With LAK ΔSCF on r2SCAN geometries, we obtain for a Zn atom (neighbours O at 1.96, 1.96, 1.96, 2.06 and 2.50 Å; nearest metal Ga at 2.95 Å) in low-density a-InGaZnO4 (ρ = 5.53 g/cm³) (defect-free quenched configuration #8) (remark: not checked against measurements; a learned potential made the glass) a XPS chemical shift ΔE_b of the Zn 2p level relative to its mean in the defect-free film of -0.32 eV. Calculations on a Zn atom (neighbours O at 1.84, 1.88 and 1.97 Å; nearest metal In at 3.20 Å; 3.71 Å from the defect) at interstitial H (charge +1; as a hydroxyl; nearest metals In at 2.4 Å, In at 2.5 Å, In at 2.6 Å, In at 2.8 Å and In at 3.3 Å) in amorphous indium zinc oxide with an atomic In:Zn ratio of 5:1 with LAK ΔSCF on r2SCAN geometries (remark: not checked against measurements; a learned potential made the glass; without the cell's charged background, about 0.2 eV higher per unit of positive charge) yield a XPS chemical shift ΔE_b of the Zn 2p level relative to its mean in the defect-free film of 0.34 eV. Calculations on a Zn atom (bonded to 3 O at 1.95 to 2.07 Å; 2.0 Å from the defect's centre; 1.1 Å into the amorphous InGaZn4O7 from the interface) at N on O's site with added H (charge 0; 1.7 Å into the amorphous InGaZn4O7 from the interface) in a stack of a-Al2O3/a-InGaZn4O7 stack with HSE06 ΔSCF (remark: atoms' shifts narrowly missed their lab check; one small model of the interface; a lower structure may be missing) yield a Zn 2p core-level shift with respect to the mean binding energy in the interior of a-InGaZn4O7 without the defect of 0.24 eV. Calculations on a Zn atom (neighbours O at 1.92, 1.94, 2.01 and 2.02 Å; nearest metal Zn at 2.74 Å) in amorphous gallium zinc oxide with an atomic Ga:Zn ratio of 1:2 (defect-free quenched configuration #1) with r2SCAN ΔSCF (remark: not checked against measurements; a learned potential made the glass) yield a XPS chemical shift ΔE_b of the Zn 2p level relative to its mean in the defect-free film of 0.34 eV. Calculations on a Zn atom (with a share of the trapped electrons; neighbours O at 1.95, 2.03 and 2.06 Å; nearest metal In at 2.62 Å; 2.6 Å from the defect) at interstitial H (charge -1; as a hydroxyl; nearest metals Zn at 2.5 Å, Zn at 2.5 Å, Zn at 2.6 Å, Zn at 2.6 Å and In at 2.7 Å) in amorphous indium zinc oxide with an atomic In:Zn ratio of 1:2 with HSE06 ΔSCF on r2SCAN geometries (remark: not checked against measurements; a learned potential made the glass; it may ionize in a larger cell; metals trap two of the electrons, and in HSE06 such forms are almost never as stable as charge +1; without the cell's charged background, about 0.2 eV higher per unit of positive charge) yield a XPS chemical shift ΔE_b of the Zn 2p level relative to its mean in the defect-free film of -0.02 eV. With r2SCAN ΔSCF, we obtain for the nearest metal to an H on metal at an O vacancy holding one H (charge +1) in amorphous gallium zinc oxide with an atomic Ga:Zn ratio of 1:5 (remark: not checked against measurements; a learned potential made the glass; without the cell's charged background, about 0.2 eV higher per unit of positive charge; some sites include a lasting rearrangement of the glass) a Zn 2p XPS binding-energy shift from the element's average in the defect-free film (mean over 4 Zn-occupied sites) of 0.35 eV, a lowest shift in Zn 2p core-electron binding energy (ΔCEBE) among 4 zinc sites, measured from the zinc mean in the defect-free film of 0.05 eV and a shift in Zn 2p core-electron binding energy (ΔCEBE) from the Zn average of the film without defects, maximum of 4 zinc sites of 0.70 eV. With r2SCAN ΔSCF, we obtain for a Zn atom (with a share of the trapped electrons; neighbours O at 2.01, 2.20 and 2.27 Å; nearest metal Zn at 2.49 Å; 2.59 Å from the defect) at interstitial H (charge -1; as a hydroxyl; nearest metals Zn at 2.5 Å, Ga at 2.6 Å, Zn at 2.6 Å, Zn at 2.6 Å and Zn at 2.6 Å) in amorphous gallium zinc oxide with an atomic Ga:Zn ratio of 1:1 (remark: not checked against measurements; a learned potential made the glass; it may ionize in a larger cell; metals trap two of the electrons, and in HSE06 such forms are almost never as stable as charge +1; includes a lasting rearrangement of the glass; without the cell's charged background, about 0.2 eV higher per unit of positive charge) a XPS chemical shift ΔE_b of the Zn 2p level relative to its mean in the defect-free film of -0.33 eV. With HSE06 ΔSCF on r2SCAN geometries, we obtain for a Zn atom (neighbours O at 1.98, 2.00 and 2.12 Å; H at 1.60 Å; nearest metal Ga at 2.85 Å; 1.6 Å from the defect) at an O vacancy holding one H (charge +1; as H on metal; the missing O was bonded to 2 In, 1 Ga and 1 Zn; nearest metals Zn at 1.9 Å, In at 2.2 Å, Ga at 2.4 Å, In at 2.6 Å and Zn at 3.1 Å) in amorphous 2:1:2 indium-gallium-zinc oxide (remark: not checked against measurements; a learned potential made the glass; without the cell's charged background, about 0.2 eV higher per unit of positive charge) a XPS chemical shift ΔE_b of the Zn 2p level relative to its mean in the defect-free film of 0.64 eV. Calculations on a Zn atom (neighbours O at 1.90, 1.95 and 2.00 Å; H at 1.69 Å; nearest metal In at 3.06 Å; 1.69 Å from the defect) at interstitial H (charge -1; as H on metal; nearest metals Zn at 1.7 Å, In at 1.8 Å, Zn at 2.5 Å, In at 2.8 Å and Zn at 3.3 Å) in amorphous In-Zn oxide (In:Zn = 1:1) with HSE06 ΔSCF on r2SCAN geometries (remark: not checked against measurements; a learned potential made the glass; usually not the lowest form at this charge; without the cell's charged background, about 0.2 eV higher per unit of positive charge) yield a XPS chemical shift ΔE_b of the Zn 2p level relative to its mean in the defect-free film of -0.15 eV. Calculations on a Zn atom (bonded to 4 O at 1.97 to 1.98 Å; 5.6 Å into the ZnO from the interface) in a stack of a-Al2O3/ZnO(11-20) with HSE06 ΔSCF (remark: atoms' shifts narrowly missed their lab check; one small model of the interface) yield an E_B − ⟨E_B⟩ for Zn 2p (average taken inside the ZnO) of 0.00 eV. Calculations on a Zn atom (neighbours O at 2.02, 2.06, 2.06, 2.11 and 2.12 Å; nearest metal Zn at 2.81 Å) in amorphous 5:1:6 indium-gallium-zinc oxide (defect-free quenched configuration #3) with HSE06 ΔSCF on r2SCAN geometries (remark: not checked against measurements; a learned potential made the glass) yield a XPS chemical shift ΔE_b of the Zn 2p level relative to its mean in the defect-free film of -0.15 eV. With HSE06 ΔSCF, we obtain for a Zn atom (bonded to 4 O at 1.95 to 2.06 Å; 3.2 Å from the defect's centre; 1.8 Å into the amorphous InGaZn4O7 from the interface) at an O vacancy with added 2 H (charge +4; 1.2 Å into the amorphous InGaZn4O7 from the interface) in a stack of amorphous HfO2 on amorphous InGaZn4O7 (remark: atoms' shifts narrowly missed their lab check; one small model of the interface; includes a wider rearrangement of the stack; the passivant doesn't stay bonded at the defect) an E_B(Zn 2p, with defect) − E_B(Zn 2p, same atom without defect) of 0.84 eV. Calculations on a Zn atom (neighbours O at 1.97, 1.98 and 1.99 Å; H at 1.63 Å; nearest metal Zn at 2.87 Å; 1.63 Å from the defect) at interstitial H (charge -1; as H on metal; nearest metals Zn at 1.6 Å, Zn at 1.7 Å, Zn at 2.6 Å, Zn at 2.6 Å and Zn at 2.8 Å) in amorphous indium zinc oxide with an atomic In:Zn ratio of 1:3 with LAK ΔSCF on r2SCAN geometries (remark: not checked against measurements; a learned potential made the glass; usually not the lowest form at this charge; includes a lasting rearrangement of the glass; without the cell's charged background, about 0.2 eV higher per unit of positive charge) yield a XPS chemical shift ΔE_b of the Zn 2p level relative to its mean in the defect-free film of 0.34 eV. Calculations on a Zn atom (with a share of the trapped electrons; neighbours O at 1.97, 2.02 and 2.22 Å; nearest metal Ga at 2.44 Å; 2.02 Å from the defect) at an O vacancy holding one H (charge -1; as H on metal; the missing O was bonded to 3 Ga; nearest metals Ga at 1.4 Å, Zn at 2.0 Å, Ga at 2.3 Å, Zn at 3.0 Å and Ga at 3.2 Å) in amorphous In-Ga-Zn oxide (In:Ga:Zn = 1:2:1) with HSE06 ΔSCF on r2SCAN geometries (remark: not checked against measurements; a learned potential made the glass; metals trap two of the electrons, and in HSE06 such forms are almost never as stable as charge +1; without the cell's charged background, about 0.2 eV higher per unit of positive charge) yield a XPS chemical shift ΔE_b of the Zn 2p level relative to its mean in the defect-free film of 0.05 eV. With r2SCAN ΔSCF, we obtain for a Zn atom (neighbours O at 2.01, 2.04, 2.05, 2.17 and 2.18 Å; nearest metal In at 2.98 Å) in amorphous In-Ga-Zn oxide (In:Ga:Zn = 10:1:1) (defect-free, quenched sample 2) (remark: not checked against measurements; a learned potential made the glass) a XPS chemical shift ΔE_b of the Zn 2p level relative to its mean in the defect-free film of 0.19 eV. With r2SCAN ΔSCF, we obtain for a Zn atom (neighbours O at 1.92, 2.05, 2.08, 2.10 and 2.11 Å; nearest metal Zn at 2.97 Å) in amorphous indium zinc oxide with an atomic In:Zn ratio of 2:1 (defect-free quenched configuration #1) (remark: not checked against measurements; a learned potential made the glass) a XPS chemical shift ΔE_b of the Zn 2p level relative to its mean in the defect-free film of -0.55 eV. With HSE06 ΔSCF on r2SCAN geometries, we obtain for a Zn atom (neighbours O at 1.90, 1.91 and 1.99 Å; nearest metal Zn at 2.94 Å; 2.82 Å from the defect) at interstitial H (charge +1; as a hydroxyl; nearest metals Zn at 2.4 Å, Ga at 2.6 Å, Ga at 2.6 Å, Zn at 2.8 Å and Zn at 2.8 Å) in amorphous gallium zinc oxide with an atomic Ga:Zn ratio of 5:1 (remark: not checked against measurements; a learned potential made the glass; without the cell's charged background, about 0.2 eV higher per unit of positive charge) a XPS chemical shift ΔE_b of the Zn 2p level relative to its mean in the defect-free film of 0.68 eV. Calculations on a Zn atom (neighbours O at 1.90, 1.92, 1.99 and 2.13 Å; nearest metal Zn at 2.83 Å; 2.36 Å from the defect) at interstitial H (charge +1; as a hydroxyl; nearest metals Zn at 2.3 Å, Zn at 2.4 Å, Zn at 2.4 Å, Zn at 2.6 Å and Zn at 2.7 Å) in amorphous 1:1:4 indium-gallium-zinc oxide with r2SCAN ΔSCF (remark: not checked against measurements; a learned potential made the glass; includes a lasting rearrangement of the glass; without the cell's charged background, about 0.2 eV higher per unit of positive charge) yield a XPS chemical shift ΔE_b of the Zn 2p level relative to its mean in the defect-free film of -0.17 eV. With LAK ΔSCF on r2SCAN geometries, we obtain for a Zn atom (neighbours O at 1.90, 1.91, 1.98 and 2.11 Å; nearest metal In at 3.06 Å; 2.87 Å from the defect) at interstitial H (charge +1; as a hydroxyl; nearest metals In at 2.6 Å, In at 2.7 Å, Zn at 2.9 Å, In at 2.9 Å and In at 3.1 Å) in amorphous 3:1:1 indium-gallium-zinc oxide (remark: not checked against measurements; a learned potential made the glass; without the cell's charged background, about 0.2 eV higher per unit of positive charge) a XPS chemical shift ΔE_b of the Zn 2p level relative to its mean in the defect-free film of 0.38 eV. With HSE06 ΔSCF on r2SCAN geometries, we obtain for a Zn atom (neighbours O at 1.94, 2.04 and 2.07 Å; H at 1.66 Å; nearest metal Ga at 2.83 Å; 1.66 Å from the defect) at an O vacancy holding one H (charge +1; as H on metal; the missing O was bonded to 1 In, 1 Ga and 1 Zn; nearest metals Zn at 1.8 Å, In at 2.2 Å, Ga at 2.7 Å, Zn at 3.3 Å and Zn at 3.7 Å) in amorphous 1:3:2 indium-gallium-zinc oxide (remark: not checked against measurements; a learned potential made the glass; without the cell's charged background, about 0.2 eV higher per unit of positive charge) a XPS chemical shift ΔE_b of the Zn 2p level relative to its mean in the defect-free film of 0.22 eV. Calculations on a Zn atom (with a share of the trapped electrons; neighbours O at 1.92, 1.94 and 1.98 Å; nearest metal Zn at 2.69 Å; 2.18 Å from the defect) at an O vacancy (charge 0; the missing O was bonded to 3 In and 2 Zn; nearest metals In at 1.5 Å, Zn at 2.2 Å, Zn at 2.3 Å, In at 2.6 Å and In at 2.6 Å) in amorphous indium zinc oxide with an atomic In:Zn ratio of 1:5 with HSE06 ΔSCF on r2SCAN geometries (remark: not checked against measurements; a learned potential made the glass) yield a XPS chemical shift ΔE_b of the Zn 2p level relative to its mean in the defect-free film of -0.32 eV. With PBEsol ΔSCF on HSE06 geometries, we obtain for a Zn atom (bonded to 4 O at 1.93 to 2.21 Å; 0.9 Å into the amorphous HfO2 from the interface) in a stack of amorphous HfO2 on amorphous InGa3Zn2O8 (remark: atoms' shifts narrowly missed their lab check; one small model of the interface; includes this model's interface dipole) a zinc 2p binding energy minus its average over the interior of the amorphous InGa3Zn2O8 layer of -0.19 eV, a Zn 2p binding-energy shift in the initial-state approximation, referenced to the mean line inside the amorphous InGa3Zn2O8 layer of -0.23 eV and a final-state (relaxation) component of the Zn 2p chemical shift referenced to the mean peak position inside the amorphous InGa3Zn2O8 of 0.04 eV. With LAK ΔSCF on r2SCAN geometries, we obtain for a Zn atom (neighbours O at 1.87, 2.06 and 2.09 Å; H at 1.61 Å; nearest metal Zn at 2.70 Å; 1.61 Å from the defect) at interstitial H (charge -1; as H on metal; nearest metals Zn at 1.6 Å, Zn at 1.9 Å, Zn at 2.1 Å, Zn at 2.3 Å and Zn at 3.0 Å) in amorphous 2:1:3 indium-gallium-zinc oxide (remark: not checked against measurements; a learned potential made the glass; usually not the lowest form at this charge; without the cell's charged background, about 0.2 eV higher per unit of positive charge) a XPS chemical shift ΔE_b of the Zn 2p level relative to its mean in the defect-free film of -0.10 eV. Calculations on a Se-on-O substitution (SeO) in ZnO (zinc monoxide) (charge +2, atom: Zn with 4 O at 1.91 to 2.18 Å, 1 Se at 2.61 Å and 2 Zn at 2.72 Å, 2.6 Å from the defect) with PBEsol ΔSCF on r2SCAN geometries (remark: such values missed their lab check, which had only other elements) yield a Zn 2p BE shift vs. pristine crystal of 1.26 eV.